Crystal; Space group; Theory; Absorption threshold for vertical transitions at α = 10 μm⁻¹ [eV]; Direct optical absorption coefficient α at λ = 589 nm [per μm]; Theoretical maximum power conversion efficiency of a 0.5 μm thick solar cell from direct absorption [%]
Gd3Bi5O12; I-43m; r2SCAN shifted to the HSE06 gap; 4.02; 0.00; 0.1